[DFT (PBEsol)] PdAu12Ag3 (space group P4/mmm), neutral gold vacancy defect (Vac_Au) (site 5 of 5), 32-atom simulation cell, with respect to the elemental phases: formation energy = 0.70 eV
[rSCAN] Al3AsSb2 (space group P63mc), (10-10) surface, 3.7 Å film: theoretical smallest direct gap = 1.851 eV